Computed values

Within r2SCAN+rVV10, trigonal ReLiCsCl6 in P312 is found to have a Vzz(Cl) of 14.8 ×10²¹ V/m², a ηQ(Cl) of 0.16, a magnitude of the Cl quadrupole coupling constant of 29.3 MHz and a highest Cl NQR frequency of 14.7 MHz.
monoclinic U2MgCs2S6 in C2/m was studied in r2SCAN+rVV10, where its Vzz(Cs) equals -14.5 ×10²¹ V/m², its ηQ(Cs) equals 0.04, its magnitude of the Cs quadrupole coupling constant equals 1.20 MHz, its highest Cs NQR frequency equals 0.257 MHz, its Vzz(Mg) equals -0.36 ×10²¹ V/m² and its ηQ(Mg) equals 0.64.
rhombohedral AuNiO2 in R-3m was studied in r2SCAN+U, where its Vzz(Ni) equals 0.45 ×10²¹ V/m², its ηQ(Ni) equals 0.00, its magnitude of the Ni quadrupole coupling constant equals 1.75 MHz, its highest Ni NQR frequency equals 0.873 MHz, its Vzz(O) equals 6.19 ×10²¹ V/m² and its ηQ(O) equals 0.00.
rhombohedral Ni3Cu3S8 in R-3m was studied in r2SCAN, where its Vzz(Ni) equals -1.80 ×10²¹ V/m², its ηQ(Ni) equals 0.29, its magnitude of the Ni quadrupole coupling constant equals 7.05 MHz and its highest Ni NQR frequency equals 3.58 MHz.
K2PaWO6 in Fm-3m was studied in r2SCAN, where its Vzz(K) equals 0.00 ×10²¹ V/m², its Vzz(Pa) equals 0.00 ×10²¹ V/m², its Vzz(W) equals 0.00 ×10²¹ V/m², its Vzz(O) equals 1.66 ×10²¹ V/m², its ηQ(O) equals 0.00 and its magnitude of the O quadrupole coupling constant equals 1.03 MHz.
Within r2SCAN+U, monoclinic VTaAm2O6 in P2_1/c is found to have a Vzz(Ta) of -3.40 ×10²¹ V/m², a ηQ(Ta) of 0.52, a magnitude of the Ta quadrupole coupling constant of 261 MHz, a highest Ta NQR frequency of 54.3 MHz, a Vzz(V) of 0.45 ×10²¹ V/m² and a ηQ(V) of 0.94.
Within r2SCAN, TbCu2Ge2 in I4/mmm is found to have a Vzz(Cu) of -0.92 ×10²¹ V/m², a ηQ(Cu) of 0.00, a magnitude of the Cu quadrupole coupling constant of 4.91 MHz, a highest Cu NQR frequency of 2.46 MHz, a Vzz(Ge) of 5.75 ×10²¹ V/m² and a ηQ(Ge) of 0.00.
orthorhombic Pt3Ba2Ge5 in Ibam was studied in r2SCAN, where its Vzz(Ba) equals 2.71 ×10²¹ V/m², its ηQ(Ba) equals 0.46, its magnitude of the Ba quadrupole coupling constant equals 15.4 MHz and its highest Ba NQR frequency equals 7.99 MHz.
tetragonal Al5CuSe8 in P-42m was studied in r2SCAN, where its Vzz(Cu) equals -1.80 ×10²¹ V/m², its ηQ(Cu) equals 0.00, its magnitude of the Cu quadrupole coupling constant equals 9.59 MHz and its highest Cu NQR frequency equals 4.79 MHz.
tetragonal Ti8CN4 in P-4m2 was studied in r2SCAN, where its Vzz(C) equals 0.76 ×10²¹ V/m² and its ηQ(C) equals 0.00.
Within r2SCAN, TiAsS in Immm is found to have a Vzz(Ti) of 2.06 ×10²¹ V/m², a ηQ(Ti) of 0.48, a magnitude of the Ti quadrupole coupling constant of 12.3 MHz, a highest Ti NQR frequency of 2.57 MHz, a Vzz(As) of 16.7 ×10²¹ V/m² and a ηQ(As) of 0.47.
Within r2SCAN, trigonal AmGaTeO6 in P-31c is found to have a Vzz(O) of 9.84 ×10²¹ V/m², a ηQ(O) of 0.72, a magnitude of the O quadrupole coupling constant of 6.09 MHz and a highest O NQR frequency of 1.69 MHz.